Calculated properties

PBEsol gives NC on the Si face of 3C-SiC(111) at −1% strain an energy of grafting of -0.209 eV per site.

PBEsol gives silicon (111) functionalized with a 2:1 mixed monolayer of bromine and NC an energy of grafting of -0.549 eV per site.